When the (11-20) surface plane of ordered LiCl<sub>0.75</sub>Br<sub>0.25</sub> (space group R-3m, no. 166) (3.7 Å film) is calculated with PET-OMat-S (machine-learned potential), the surface energy per unit area is 0.18 J/m2.

We ran PET-OMAD-S+D3(BJ) (machine-learned potential) on a sheet of Hf3S4Se2 (space group C2/m) (1 layer) and found that its energy of cleavage is 0.66 J/m2.

We ran GGA-PBEsol on the (11-20) surface of Mg3P2 (space group P-3m1) (8.3 Å film) and found that its surface energy per unit area is 0.94 J/m2.

When N substituting for O (site 1 of 2) in ScCu3In2O6 (space group C2/m) (1 in 18) is calculated with SevenNet-l3i5+D3(BJ) (machine-learned potential), the substitution energy E<sub>sub</sub> is 3.58 eV.

When the (001) surface plane of orthorhombic BaBr<sub>2</sub> (space group Pnma, no. 62) (4.9 Å film) is calculated with GGA-PBEsol, the electron affinity (EA) is 2.40 eV.

When S<sub>Br</sub> in La<sub>3</sub>GaBr<sub>3</sub> (space group Pm-3m, no. 221) (1 in 12) is calculated with PET-OMat-S (machine-learned potential), the substitution energy E<sub>sub</sub> is -0.46 eV.

We ran revPBE on the (001) surface plane of anti-rutile Ti<sub>2</sub>N (6.0 Å film) and found that its work function is 2.42 eV.

When Ge<sub>As</sub> in ordered InP<sub>0.75</sub>As<sub>0.25</sub> (space group R3m, no. 160) (1 in 4) is calculated with GGA-PBE, the unit-cell parameter a is 4.232 Å, the c-axis length is 41.86 Å, the ⟨d<sub>NN</sub>⟩ (dopant site, 4-fold coordination) is 2.628 Å and the volumetric strain based on volume per atom is 0.062 %.